Simulation summary

* monoclinic (P21/c) ZrO2 with Sr on 3.12% of the cation sites and compensating vacancies on 1.56% of the O sites, clamped to the polar phase's (111) plane at +3% biaxial strain, in its own lowest orientation, one quasi-random Zr31SrO63 cell: r2SCAN+rVV10 volumetric mass density 5.876 g/cm³, effective polar-mode frequency 330 cm^-1